We ran OFR2 on Y2Pd3ZnSi4 (space group #115) ((001) in-plane biaxial strain of -1%) (remark: doubtful) and found that its energy relative to the unstrained cell is 0.140 meV/atom.
When Co2MnAl4 (space group #107) is calculated with r²SCAN (remark: not the ground state; doubtful), the formation energy is -0.12 eV per atom.
When H8Co3P2O12 (space group #14) is calculated with HSE06, the calculated band gap is 4.73 eV.
When WPtCu (space group I4mm) is calculated with HSE06, the density of states within about 0.2 eV of the Fermi level is 0.338 states/eV per atom and the mean Fermi velocity is 6.355 10⁵ m/s.
When SrAu2BiF8 (space group #2) is calculated with SevenNet-l3i5 (machine-learned potential), the formation energy is -2.08 eV per atom.
When ZrTi3Pt4In2Sb2 (space group #5) is calculated with HSE06, the density is 10.27 g/cm³, the mean distance to the nearest neighbour is 2.670 Å, the lattice constant a is 8.783 Å, the lattice constant b is 12.47 Å, the lattice constant c is 6.209 Å and the β of the conventional cell is 135.0 °.
When Pt5Ag3 (space group Amm2) is calculated with rev-vdW-DF2, the density of states within about 0.2 eV of the Fermi level is 0.807 states/eV per atom.
When MgGeO3 (space group #11) is calculated with OFR2, the hole mass (harmonic mean over directions) is 3.214 m_e.